At the PW91 level, a (100)-oriented surface of orthorhombic FeNi3 in Pmmn (8.0 Å film) (remark: doubtful: it includes the strain energy of another functional's geometry) shows a surface energy per unit area of 1.94 J m-2.
According to PBE+D3(BJ), the (110) surface of In2Si2O7 in C2/m (10.4 Å film) (remark: doubtful: it includes the strain energy of another functional's geometry) has a surface energy per unit area of 1.01 J m-2.
At the r2SCAN meta-GGA level, the (001) surface of ZrTa2Si6 in C222 (6.7 Å film) (remark: doubtful: it includes the strain energy of another functional's geometry) shows a surface energy per unit area of 2.48 J m-2.
According to DFT (PBE), a (110)-oriented surface of orthorhombic Cu3Ni in Pmmm (4.1 Å film) has a surface energy per unit area of 1.49 J m-2.
According to DFT (PBEsol), a (110)-oriented surface of tetragonal BTaO4 in I41/amd (4.4 Å film) has a surface energy per unit area of 1.71 J m-2.
According to DFT-LDA, a (001)-oriented surface of triclinic BiPdSb in P-1 (12.6 Å film) (remark: doubtful: it includes the strain energy of another functional's geometry) has a surface energy per unit area of 0.49 J m-2.
At the PET-OMat-S (machine-learned potential) level, a (010)-oriented surface of monoclinic Ge2BiSbTe5 in Cm (9.1 Å film) shows a surface energy per unit area of 0.14 J m-2.
As measured, Al2O3 (R-3c) has a mean surface energy of 1 J/m² (from equilibrium with liquid nickel, sessile drop). According to r2SCAN meta-GGA, the (0001) surface of α-Al2O3 in R-3c (8.7 Å film) (remark: doubtful: it includes the strain energy of another functional's geometry) has a surface energy per unit area of 1.80 J m-2.